Computed values

PBEsol ΔSCF on r2SCAN+rVV10 geometries predicts that a surface Ru atom (bonded to H, O and 9 Ru; 1.2 Å below the adsorbate-free surface's top heavy atom; one of 2 alike) beside reacted SiH2(NEt2)2 (split into C8H20N2Si (on O and Ru) and 2 × H (on Ru)) on O-precovered Ru(0001) (0.25 ML, hcp sites, 2×2) (surface coverage 0.57 nm⁻²) (remark: its lab check passed, but had no case like this; other products may be lower) has a core-level Ru 3d5/2 binding energy (from the Fermi level, calibrated to one measured line) of 280.01 eV and a core-level Ru 3d5/2 binding-energy shift (relative to the substrate's own line) of 0.02 eV.